r2SCAN meta-GGA gives the Y 3d level in T-yttrium niobate (reference: yttrium, in space group 194) a core-electron binding energy (CEBE) measured from the VB top of 155.02 eV, a core-level shift (CLS) of -0.78 eV, an initial-state term of the binding energy shift ΔEB of -3.13 eV and a final-state contribution to the core-level shift of 2.35 eV.
r²SCAN+U predicts that the Fe 2p3/2 level in rhombohedral BFO has a core-electron binding energy (CEBE) measured from the VB top of 711.35 eV.
r2SCAN meta-GGA gives the O 1s level in alpha-boron trioxide in P3_121 (reference: IrO2, in space group 136) a core-electron binding energy (CEBE) measured from the VB top of 529.40 eV, a core-level shift (CLS) of -0.60 eV, an initial-state term of the binding energy shift ΔEB of -3.89 eV and a final-state contribution to the core-level shift of 3.30 eV.
HSE06 hybrid DFT gives the Ca 2p3/2 level in orthorhombic perovskite VCaO3 a core-electron binding energy (CEBE) measured from the VB top of 343.53 eV.
HSE06 hybrid DFT gives the O 1s level in monoclinic bismuth scandate a core-electron binding energy (CEBE) measured from the VB top of 526.48 eV.
HSE06 hybrid DFT gives the Ag 3d5/2 level in silver aluminium sulfide in P3m1 a core-electron binding energy (CEBE) measured from the VB top of 365.05 eV.
HSE06 hybrid DFT gives the O 1s level in TaSbO4 in Pnna a core-electron binding energy (CEBE) measured from the VB top of 527.38 eV.
r2SCAN meta-GGA predicts that the W 4f level in monoclinic wolframite-type copper(II) tungstate (reference: tungsten, in space group 229) has a core-electron binding energy (CEBE) measured from the VB top of 33.41 eV, a core-level shift (CLS) of 2.01 eV, an initial-state term of the binding energy shift ΔEB of 0.87 eV and a final-state contribution to the core-level shift of 1.14 eV.
HSE06 hybrid DFT gives the Ag 3d5/2 level in kesterite ZnAg2SiSe4 a core-electron binding energy (CEBE) measured from the VB top of 365.01 eV.
r2SCAN meta-GGA gives the Cd 3d level in wurtzite cadmium selenide in P6_3mc (reference: cadmium, in space group 194) a core-electron binding energy (CEBE) measured from the VB top of 404.27 eV, a core-level shift (CLS) of -0.93 eV, an initial-state term of the binding energy shift ΔEB of -1.97 eV and a final-state contribution to the core-level shift of 1.04 eV.
HSE06 hybrid DFT gives the Sc 2p3/2 core level of ScAl7N8 in Cm a core-electron binding energy (CEBE) measured from the VB top of 396.57 eV.
HSE06 hybrid DFT predicts that the Pt 4f7/2 level in Sc2Pt2O7 in Fd-3m has a core-electron binding energy (CEBE) measured from the VB top of 71.56 eV.